Simulation summary

Formula & Case & Theory & Remark & Result \\
\hline
amorphous HfO2 with 6.7×10¹⁴ OH/cm² & reaction O-H* + MoCl5 → O-MoCl4* + HCl at a full inhibitor layer of butanethiol (bound by BuSH + OH* → C4H9S* + H2O; 3.3 per nm²), less one molecule per cell,, supercell area of 1.19 nm² & r2SCAN+rVV10 & not checked against measurements; one patch of a glass that a learned potential made & ETS relative to the separated reactants -1.20 eV \\
clean (0001) surface of ruthenium & reaction [C6H17N2Si]* + CoCp(CO)2 → [C6H17N2Si]Co(C5H5)(CO)* + CO (CoCp(CO)2 = dicarbonyl(cyclopentadienyl)cobalt) at a full inhibitor layer of bis(dimethylamino)dimethylsilane (bound by SiMe2(NMe2)2 → SiC6H17N2* + ½ H2; 1.9 per nm²), supercell area of 1.57 nm² & optB88-vdW//r2SCAN+rVV10 & not checked against measurements; its electronic state is in doubt & ETS relative to the separated reactants 1.17 eV; ΔE‡ (from the adsorbed state) 1.83 eV \\
amorphous SiO2 network & reaction Si-O + HBr → Si-Br + H-O of one molecule with one Si-O bond, single 1.64 Å bond picked for low TS energy, attacked Si 4-fold coordinated by O, leaving O 2-fold coordinated by Si, bond angle at that O 128° & rev-vdW-DF2 on r2SCAN+rVV10 geometries & barely checked against measurements; a learned potential made the glass; probably about 0.2 eV too low, to judge by coupled cluster on molecules & transition-state energy relative to the gas-phase molecule and pristine glass 0.59 eV; transition-state energy above the molecule's lowest state beside the bond 0.84 eV \\
non-crystalline Si3N4 with 4.3 surface NH2 and 4.3 surface NH per square nanometer & reaction [C4H10O3Si]H* + Ru(EtCp)2 → [C4H10O3Si]Ru(EtCp)* + EtCpH (Ru(EtCp)2 = bis(ethylcyclopentadienyl)ruthenium) at a full inhibitor layer of butyltrihydroxysilane (bound by Si(nBu)(OH)3 + NH2* → SiC4H11O3* + NH3; 3.4 per nm²), supercell area of 1.16 nm² & optB88-vdW//r2SCAN+rVV10 & not checked against measurements; its edge-sharing tetrahedra may be unusually reactive; one patch of a glass that a learned potential made; the slab has a lower form & ETS relative to the separated reactants 1.81 eV; ΔE‡ (from the adsorbed state) 3.05 eV; reaction energy before product desorption, relative to the separated reactants 1.09 eV; ΔEr for non-interacting reactants going to non-interacting products 1.90 eV \\
bare W(110) & reaction Hf(NMe2)4 → Hf(NMe2)3* + NMe2* (Hf(NMe2)4 = tetrakis(dimethylamido)hafnium) at a full inhibitor layer of (dimethylamino)trimethylsilane (bound by SiMe3(NMe2) → SiC5H14N* + ½ H2; 2.0 per nm²), 1.48 nm² cell & r2SCAN+rVV10 & not checked against measurements; an unconfirmed saddle; other bonds change too; the inhibitors move aside, over an unknown barrier & ETS relative to the separated reactants 0.87 eV; ΔE‡ (from the adsorbed state) 1.57 eV; ΔETS = ETS(with inhibitor) − ETS(without inhibitor), best site on each surface 4.46 eV \\
TiN(111), with a full layer of O in the places of the next N, and H on one O in three, carrying the product of O-H* + RuO4 → O* and (RuO4·H)* & reaction RuO3(OH)* + H2 → RuHO2(OH)2*, 0.93 nm² cell & RPBE//r2SCAN+rVV10 & not checked against measurements; the reference surface relaxed to a lower form & ETS relative to the separated reactants 0.38 eV; reaction energy before product desorption, relative to the separated reactants -0.86 eV \\
clean (110) surface of molybdenum & reaction Mo(CO)6 → Mo(CO)5* + CO* at a full inhibitor layer of trimethoxy(propyl)silane (bound by Si(nPr)(OMe)3 → SiC5H13O2* + CH2O* + ½ H2; 2.0 per nm²), supercell area of 1.54 nm² & rev-vdW-DF2//r2SCAN+rVV10 & not checked against measurements; from a constrained structure, not a true saddle; other bonds change too; the inhibitors move aside, over an unknown barrier; the top may be a constrained point on the way into the layer & ETS relative to the separated reactants 0.53 eV; ΔETS = ETS(with inhibitor) − ETS(without inhibitor), best site on each surface 5.15 eV \\
porous OSG (SiCOH) network of composition Si27C18O45H54 with three Si atoms for every two methyl groups & reaction Si-CH3 + H2 → Si-H + CH4 of one molecule with one Si-CH3 bond, one bond chosen for a low TS, 1.84 Å long, coordination 3 O + 1 C at the attacked Si and 3 H + 1 Si at the leaving C, angles to the bond at that C 109°, 111°, 112° & r2SCAN on r2SCAN+rVV10 geometries & barely checked against measurements; the glass is a bond-switching model; other bonds change too; probably about 0.2 eV too low, to judge by coupled cluster on molecules & transition-state energy relative to the gas-phase molecule and pristine glass 2.96 eV; transition-state energy above the molecule's lowest state beside the bond 2.97 eV \\